Simulation summary

Compound; Symmetry; Method; Remark; Result
B2NP; P-4m2, tetragonal; GGA-PBEsol; doubtful; "mean electronic relative permittivity 8.465; long-wavelength refractive index (mean over directions) 2.909"
BaPtCu4; P-6m2, hexagonal; r²SCAN; -; phonon-limited resistivity at 300 K 20.5 μΩ cm